CuGeSb2S5 in P3m1, biaxially strained by +1% in the (0001) plane
functional: rev-vdW-DF2
strain normal to the (0001) plane: -1.037 %

CuAu-ordered In0.5Ga0.5P in P-4m2
functional: HSE06@PBE
computed smallest direct gap: 1.754 eV
measured: In0.5Ga0.5P (alloy, F-43m): band gap 1.85 eV (direct)

ordered MgS0.5Te0.5 in R3m
functional: DFT (r2SCAN)
elastic constant C33: 84.29 GPa
elastic constant C44: 13.71 GPa
Poisson's ratio (Hill average): 0.337
longitudinal speed of sound in a polycrystal: 4.711 km/s
transverse speed of sound in a polycrystal: 2.337 km/s
elastic Debye temperature: 257.9 K

VIrSn in P21/c
functional: DFT (PBE)
formation energy: -0.12 eV per atom

Ba3Ti2ZrO9 in Cmmm, -2.4% biaxial strain in the (001) plane, other dimensions held
functional: DFT (PBE)
electron effective mass: 0.63 electron masses

AlInCdO4 in R3m, biaxially strained by +1.6% in the (11-20) plane
functional: revPBE+D3
electron effective mass: 0.22 electron masses

Ga3P2N in Cmc21, +0.8% uniaxial strain along [001]
functional: DFT (PBEsol)
hole mass (harmonic mean over directions): 0.493 m_e
energy relative to the unstrained cell: 0.707 meV/atom
uniaxial stress, positive in tension: 1.745 GPa

TaSiC2 in P3m1
functional: DFT (PBE)
formation energy: -0.02 eV per atom